First-principles data

## bare Rh(111), surface Rh atom (bonded to 9 Rh, and to N of the adsorbate; 0.1 Å above the adsorbate-free surface's top heavy atom) beside intact adsorbed pyridine, coverage 1.01 per nm²
PBEsol ΔSCF on r2SCAN+rVV10 geometries results
remark: its lab check passed, but had no case like this
binding energy of the Rh 3d5/2 photoemission line (zero at the Fermi level, calibrated using one measured line): 306.98 eV
Rh 3d5/2 core-level shift with respect to the substrate line: -0.24 eV